First-principles data

- gaseous Ge(nacnac)2, nacnac: N,N'-dimethyl-2,4-pentanediiminato: PBE0-D3(BJ) (remark: a ground state's spin is unsure) dipole moment 0.00 D, HOMO energy -3.11 eV, calculated HOMO-LUMO gap 2.77 eV, zero-point energy 1011.3 kJ/mol, standard entropy at 298 K 661 J/(mol K), harmonic wavenumber of the strongest infrared band 3000 cm-1
- gaseous Nb2(C6H7P)4Cl8 (C6H7P has SMILES Pc1ccccc1), from the crystal with space group Pbca, 4 formula units per primitive cell: rev-vdW-DF2 dipole moment 0.05 D, mean Nb-Cl bond length 2.530 Å, mean Nb-P bond length 2.623 Å, mean bridged Nb-Nb distance 2.787 Å
- gaseous Ga(CF3)3, name: tris(trifluoromethyl)gallium: ωB97M-V without VV10//ωB97X-D3(BJ) dipole moment 0.05 D
- gaseous AuBr: PBE0-D3(BJ) dipole moment 3.37 D, HOMO energy -7.66 eV, calculated HOMO-LUMO gap 3.94 eV, zero-point energy 1.5 kJ/mol, standard entropy at 298 K 263 J/(mol K), harmonic wavenumber of the strongest infrared band 256 cm-1
- an isolated pair of neutral Be and Ni atoms, lowest electronic state found, positive if the Ni end is positive: scalar-relativistic r2SCAN dipole moment (1.4 Å apart) 0.73 D, dipole moment (1.5 Å apart) 0.78 D, dipole moment (1.6 Å apart) 0.82 D
- W–Au pair (neutral atoms, isolated), lowest state found, positive when the dipole vector (− to +) points toward Au: scalar-relativistic r2SCAN dipole moment (1 Å apart) -1.24 D, dipole moment (1.1 Å apart) -1.55 D, dipole moment (1.2 Å apart) -1.99 D, dipole moment (1.3 Å apart) -2.56 D, dipole moment (1.4 Å apart) -3.30 D, dipole moment (1.5 Å apart) -3.41 D
- Ge–Mo pair (neutral atoms, isolated), lowest state found, positive when the dipole vector (− to +) points toward Mo: scalar-relativistic r2SCAN dipole moment (2.2 Å apart) 2.04 D
- gaseous Cu2(C9H19N2O)2 (C9H19N2O has SMILES CCOC(=NC(C)C)[N-]C(C)C), from the crystal with space group P21/c, 2 formula units per primitive cell: rev-vdW-DF2 dipole moment 1.08 D, lowest harmonic wavenumber 8 cm-1, mean Cu-N bond length 1.870 Å, mean bridged Cu-Cu distance 2.446 Å
- gaseous SiHCl2NHNH2: ωB97X-D3(BJ) dipole moment 3.19 D
- gaseous Ir(hfac), name: (hexafluoroacetylacetonato)iridium: ωB97M-V without VV10//ωB97X-D3(BJ) dipole moment 1.39 D
- gaseous CaCl, name: calcium monochloride: ωB97M-V without VV10//ωB97X-D3(BJ) dipole moment 4.17 D
- Na–Mn pair (neutral atoms, isolated), lowest state found, positive when the dipole vector (− to +) points toward Mn: scalar-relativistic r2SCAN dipole moment (1 Å apart) -2.08 D, dipole moment (1.1 Å apart) -2.61 D, dipole moment (1.2 Å apart) -3.18 D, dipole moment (1.3 Å apart) -3.33 D, dipole moment (1.4 Å apart) -2.99 D, dipole moment (1.5 Å apart) -2.66 D
- gaseous WO2Et2: PBE0-D3(BJ) dipole moment 4.42 D, HOMO energy -8.12 eV, calculated HOMO-LUMO gap 5.94 eV, zero-point energy 354.5 kJ/mol, standard entropy at 298 K 427 J/(mol K), harmonic wavenumber of the strongest infrared band 1015 cm-1
- Ar–Ti pair (neutral atoms, isolated), lowest state found, positive when the dipole vector (− to +) points toward Ti: scalar-relativistic r2SCAN dipole moment (1.8 Å apart) -1.85 D, dipole moment (2 Å apart) -2.25 D, dipole moment (2.2 Å apart) -2.28 D, dipole moment (2.4 Å apart) -2.09 D, dipole moment (2.6 Å apart) -1.78 D, dipole moment (2.8 Å apart) -1.43 D
- gaseous CoCl2(PH3), name: dichloro(phosphine)cobalt: ωB97M-V without VV10//ωB97X-D3(BJ) dipole moment 5.19 D
- gaseous Zr(OtBu)4, name: tetrakis(tert-butoxo)zirconium: ωB97M-V without VV10//ωB97X-D3(BJ) dipole moment 0.13 D